CrGaB2O6 (R-3), +0.75% uniaxial strain along [0001] / PET-OMat-S (machine-learned potential) / E_strain 0.306 meV atom⁻¹ / uniaxial stress σ (positive in tension) 1.431 GPa